compound	symmetry	method	E_f [eV/atom]
NaAc2TaO6	#14	r2SCAN	-3.34
PdCuGa4	#140	r2SCAN	-0.21
NaEuMnH6	#216	r2SCAN	-0.36
W2Rh5Pt	#38	r2SCAN	-0.28
Ba3Y2UO9	#164	r2SCAN	-3.48
C4H3BrN2O	#14	r2SCAN+rVV10	-0.18
Na2Ag2CaCl6	C2/m	r2SCAN+rVV10	-1.76
Ba3CoN3	#176	r2SCAN	-0.62
YGaSnBr6	P42nm	r2SCAN+rVV10	-1.29
Y2MgIrO6	#146	r2SCAN	-2.73
Rb2YNp3O12	#12	r2SCAN	-2.92
Na4CaU3N8	#166	r2SCAN	-1.18
Mg2Cu5Zn5	Pmmm	r2SCAN	-0.10
Sr3MgIrO6	#167	r2SCAN	-2.50
Sr3Ni4Si4	Immm	r2SCAN	-0.47
NaAcCd2O4	#139	r2SCAN	-1.97
LaPd2Zn9	#141	r2SCAN	-0.42
CoSi64	#166	r2SCAN	0.03
Na4LaAc3Te8	R-3m	r2SCAN+rVV10	-1.65
Hf2TaFe5B2	P4/mbm	r2SCAN	-0.29
C3H9N9O	#4	r2SCAN+rVV10	-0.25
Ac2ZrP2N6	#166	r2SCAN	-1.43
La2ScAg	P4mm	r2SCAN	-0.10
TiTa2Se4S2	#156	r2SCAN+rVV10	-1.06